Q: What does r²SCAN+rVV10 give for the cubic NiAl(110)/TiO2(100) (P42/mnm) interface (remark: this method failed a lab check: work of separation)?
A: The work of separation is 0.917 J m-2.

Q: What does r²SCAN+rVV10 with HSE06 band edges give for rhombohedral BaNiF6(11-20) on top of rhombohedral LaSb5O12(10-11)?
A: The VBO (BaNiF6 relative to LaSb5O12) is -1.40 eV and the CBO (BaNiF6 relative to LaSb5O12) is -2.13 eV.

Task: estimate the r²SCAN+rVV10 result for the rhombohedral CuGaO2(01-12)/monoclinic Ga2O3(100) interface.
Answer: work of separation 1.69 J m-2, shortest interatomic distance across the interface 1.94 Å and interface dipole 0.370 eV

Task: estimate the r²SCAN+rVV10 with HSE06 band edges result for δ-NbN(100) on top of rhombohedral RbLaSe2(10-14) (remark: this method failed a lab check: a barrier's change between two metals on one substrate).
Answer: electron barrier height 0.650 eV and hole barrier height 2.22 eV

Task: estimate the HSE06 + SOC result for the junction between Cd0.25Mg0.75S0.9375Se0.0625 and GaAs, pseudomorphic on Ge(110).
Answer: VBO (Cd0.25Mg0.75S0.9375Se0.0625 relative to GaAs) -2.12 eV, calculated band gap E_g of Cd0.25Mg0.75S0.9375Se0.0625 3.61 eV and calculated band gap E_g of GaAs 1.31 eV

Task: estimate the r²SCAN+rVV10 with HSE06 band edges result for rhombohedral Ti8C5(01-12) on top of cubic SrTiO3(100) (remark: this method failed a lab check: a barrier's change between two metals on one substrate).
Answer: electron barrier height 0.350 eV and hole barrier height 2.99 eV

Q: What does r²SCAN give for HfIn on amorphous HfO2 (remark: a learned potential made the glass; this method failed a lab check: effective work function on HfO₂)?
A: The WF_eff is 3.72 eV.

Q: What does r²SCAN+rVV10 give for the fluorite CaF2(111)/rhombohedral NaLuS2(0001) interface?
A: The work of separation is 0.472 J m-2, the shortest interatomic distance across the interface is 2.41 Å and the interface dipole is 1.15 eV.

Q: What does r²SCAN+rVV10 with HSE06 band edges give for cubic ZnSe(111)A on top of tetragonal La2O2Te(101), coincidence cell 3?
A: The VBO (ZnSe relative to La2O2Te) is -0.391 eV and the CBO (ZnSe relative to La2O2Te) is -0.667 eV.

Q: What does r²SCAN+rVV10 give for the interface between Re(0001) and LiYF4(112) (scheelite type) (remark: this method failed a lab check: a work of adhesion's change between two substrates)?
A: The work of separation is 0.590 J m-2, the adhesion work (no more than twice the surface energy of the metal) is 0.595 J m-2 and the wetting angle is 145 °.

Task: estimate the r²SCAN+rVV10 result for the C15 NdMg2(111)/cubic LaMg2(111) interface.
Answer: work of separation 2.04 J m-2, shortest interatomic distance across the interface 3.06 Å and ΔΦ (NdMg2 relative to LaMg2) -0.546 eV

Task: estimate the r²SCAN+rVV10 with HSE06 band edges result for cubic GaAs(110) on top of rock-salt TmN(100) (remark: 4f levels left out).
Answer: VBO (GaAs relative to TmN) 0.190 eV and CBO (GaAs relative to TmN) 0.561 eV

Task: estimate the r²SCAN+rVV10 result for α2-trititanium aluminide.
Answer: adhesion energy per unit area on Al(001) calculated with r2SCAN+rVV10 3.44 J m-2, interfacial energy γ with the aluminum (001) surface calculated using r2SCAN+rVV10 0.30 J m-2 and W_ad/W_coh with Al(001) (r²SCAN+rVV10) 1.404

Q: What does r²SCAN+rVV10 give for Fm-3m HfO2(110) on I-4 ZnGa2S4(100)?
A: The work of separation is 0.312 J m-2, the shortest interatomic distance across the interface is 2.80 Å and the interface dipole is 0.393 eV.

Task: estimate the r²SCAN+rVV10 result for Ag(001) on S-ended Ti2SC(0001) (211 MAX structure).
Answer: work of separation 1.66 J m-2, adhesion work (no more than twice the surface energy of the metal) 1.66 J m-2, wetting angle 73.6 ° and metal–substrate distance 2.40 Å

Task: estimate the r²SCAN+rVV10 result for monolayer ZrS2 on Co(0001).
Answer: W_ad (unrelaxed) 1.42 J m-2, interlayer spacing at the contact 2.01 Å, work function Φ of the contact 5.12 eV and E_vac(with sheet) − E_vac(without sheet) 0.0802 eV

Task: estimate the r²SCAN+rVV10 with HSE06 band edges result for cubic GeTe(111) on top of cubic C(111), coincidence cell 3.
Answer: VBO (GeTe relative to C) 1.29 eV and CBO (GeTe relative to C) -3.73 eV

Task: estimate the r²SCAN+rVV10 with HSE06 band edges result for tetragonal CaHI(001) on top of cubic SrTiO3(100).
Answer: VBO (CaHI relative to SrTiO3) -0.197 eV and CBO (CaHI relative to SrTiO3) 0.382 eV

Q: What does r²SCAN+rVV10 with HSE06 band edges give for cubic ZnAl2O4(100) on top of cubic Si(110), coincidence cell 3?
A: The VBO (ZnAl2O4 relative to Si) is -3.71 eV and the CBO (ZnAl2O4 relative to Si) is 1.22 eV.

Task: estimate the r²SCAN+rVV10 result for the bcc Ta(100)/cubic LaSe(100) interface, coincidence cell 2.
Answer: work of separation 1.70 J m-2, shortest interatomic distance across the interface 2.68 Å and ΔΦ (Ta relative to LaSe) 1.87 eV

Task: estimate the r²SCAN+rVV10 with HSE06 band edges result for cubic YB6(110) on top of cubic AlAs(100), coincidence cell 2 (remark: this method failed a lab check: a barrier's change between two metals on one substrate).
Answer: electron barrier height 0.755 eV and hole barrier height 1.23 eV

Q: What does r²SCAN+rVV10 with HSE06 band edges give for Fm-3m Ba2MgWO6(100) on P-4m2 InGaP2(100) [zincblende (110)], fit 4?
A: The VBO (Ba2MgWO6 relative to InGaP2) is -2.40 eV and the CBO (Ba2MgWO6 relative to InGaP2) is 0.108 eV.

Q: What does r²SCAN+rVV10 give for the C15 LuIr2(111)/orthorhombic Ba5Sb4(201) interface (remark: this method failed a lab check: work of separation)?
A: The work of separation is 1.99 J m-2.

Task: estimate the r²SCAN result for Mg3ZnTe4 (space group P-43m).
Answer: B_0 40 GPa

Q: What does HSE06 + SOC give for the junction between GaAs and In0.125Ga0.875As0.625P0.375, pseudomorphic on GaAs(001)?
A: The CBO (In0.125Ga0.875As0.625P0.375 relative to GaAs) is 0.0616 eV, the VBO (GaAs relative to In0.125Ga0.875As0.625P0.375) is 0.120 eV, the calculated band gap E_g of GaAs is 1.30 eV and the calculated band gap E_g of In0.125Ga0.875As0.625P0.375 is 1.49 eV.

Task: estimate the r²SCAN+rVV10 result for the tetragonal Zr9S2(001)/bcc W(100) interface, coincidence cell 2.
Answer: work of separation 5.21 J m-2, shortest interatomic distance across the interface 2.71 Å and ΔΦ (Zr9S2 relative to W) -0.743 eV

Q: What does r²SCAN+rVV10 with HSE06 band edges give for the 2D heterostructure SnO/antimonene?
A: The CBO (SnO relative to antimonene) is 1.20 eV.

Q: What does r²SCAN give for Lu5Ga3 (space group P63/mcm)?
A: The ρ_calc is 9.44 g/cm^3, the formation energy ΔE_cp relative to the most competing phases is 22 meV atom⁻¹, the cohesive energy per atom is 4.32 eV per atom and the N(E_F) is 1.10 per eV per atom.

Task: estimate the r²SCAN+rVV10 result for the orthorhombic Nb2C(011)/cubic LaMg(100) interface.
Answer: work of separation 2.48 J m-2, shortest interatomic distance across the interface 2.56 Å and ΔΦ (Nb2C relative to LaMg) 1.40 eV

Q: What does r²SCAN with HSE06 band edges give for a Cu/Si(110) Schottky junction?
A: The electron barrier height is 0.441 eV and the hole barrier height is 0.678 eV.
Measurements on Cu on Si find a Schottky barrier for electrons of 0.62 eV (n-type Si, about 0.5 ohm cm, photoemission) and a Schottky barrier for holes of 0.47 eV (p-type, from temperature variation of saturation current, J-V temperature dependence).

Q: What does r²SCAN+rVV10 give for the rhombohedral PdCoO2(01-12)/antifluorite Ir2P(110) interface?
A: The work of separation is 2.14 J m-2, the shortest interatomic distance across the interface is 2.06 Å and the ΔΦ (PdCoO2 relative to Ir2P) is 0.105 eV.

Q: What does r²SCAN+rVV10 with HSE06 band edges give for orthorhombic SrHfO3(001) on top of cubic GaAs(110)?
A: The VBO (SrHfO3 relative to GaAs) is -3.65 eV and the CBO (SrHfO3 relative to GaAs) is 0.786 eV.